Calculations on an isolated HfO2(100) slab of 3 cation layers cleaved from the bulk polar orthorhombic Pmn21 phase (bare slab, Miller indices for a 3.4 × 5.1 × 3.8 Å cell) with LDA on r2SCAN+rVV10 geometries (remark: not checked against measurements; it may have no barrier to the lower form; only metastable) yield a surface energy σ (mean of both faces) of 2.26 J m⁻², a relative energy with the bulk monoclinic (P21/c) phase set to zero of 1928.7 meV per cation and a size of the vacuum-level shift from one face to the other of 0.00 eV. Calculations on a free-standing (100) slab of monoclinic (P21/c) ZrO2 with 6 cation layers (H2O uptake: 1 per 28 Å² per face) with LDA on r2SCAN+rVV10 geometries (remark: the same calculation in r2SCAN+rVV10 missed its lab check) yield a surface energy σ (mean of both faces, relative to the crystal and free H2O at 0 K) of 0.63 J m⁻² and an adsorption energy per H2O relative to the bare film (negative if favorable) of -2.046 eV.